formula & space group & measured & method & density [g/cm³] & mean distance to the nearest neighbour [Å] & lattice constant a [Å] & lattice constant c [Å] & mean distance from the Co site to its 12 nearest neighbours [Å] \\
\hline
CoFe & #166 & CoFe (wairauite, Pm-3m): density = 8.23 g/cm³ (calculated from X-ray cell) & PBE & 8.398 & 2.512 & 2.532 & 12.26 & 2.522 \\